First-principles data

Within optB86b-vdW, tetragonal Ti₈Ni₂AgPd in I4/mmm, tetragonal is found to have a D(E) averaged from about 0.4 eV below to about 0.4 eV above E_F of 0.821 states/eV per atom.
orthorhombic HfPd₂Au in Fmmm, orthorhombic was studied in DFT (r2SCAN), where its cell length a equals 5.710 Å, its b equals 5.714 Å, its cell length c equals 8.078 Å, its density equals 14.83 g/cm³, its average nearest-neighbour interatomic distance equals 2.855 Å and its mean interatomic distance between palladium and its 12 nearest neighbouring atoms equals 2.856 Å.
Within TASK, CsSnF2Br in Cm is found to have a reciprocal of the direction-averaged inverse hole effective mass of 0.874 m0.
Within DFT-PBEsol, trigonal RbAg₃TeSe in P3m1, trigonal is found to have an enthalpy of formation of -0.32 eV atom⁻¹.